Calculated properties

Formula, Functional, Activated dopant concentration at the surface [10¹⁹ cm⁻³]
"doped Si layer (d = 33 nm, N_P = 4×10²⁰ cm⁻³) on a substrate with N_B = 1×10¹⁸ cm⁻³ after t = 0.004 s at T = 1250 °C", r2SCAN solubility by mass action in a pair-diffusion simulation, 30.5